Simulation summary

* orthorhombic ordered Na0.5Li1.5Ge in Pnma, (101) surface, Li termination above Ge: r²SCAN specific surface energy 0.55 J m-2
* tetragonal RbCuO in I4/mmm, (110) surface, 2 Rb termination above CuO2: r²SCAN specific surface energy 0.25 J m-2
* Mo2FeB2 in P4/mbm, (100) surface, ending in half a plane of Fe over B: r²SCAN specific surface energy 3.30 J m-2
* orthorhombic Ho2FeC4 in Ibam, (011) surface, C termination above HoC: r²SCAN specific surface energy 1.74 J m-2
* scheelite ScVO4, (101) surface, ScO termination above O: r²SCAN specific surface energy 0.94 J m-2
* tetragonal Zr3P in P4_2/n, (001) surface, P (out of ZrP) termination above Zr (out of ZrP), Zr, Zr, Zr, Zr and ZrP: r²SCAN specific surface energy 1.88 J m-2
* NaCrSi2O6 pyroxene, (11-1) surface, NaO termination above SiO: r2SCAN+U specific surface energy 1.40 J m-2
* orthorhombic YPtGa in Pnma, (100) surface, Y termination above Ga: r²SCAN specific surface energy 1.45 J m-2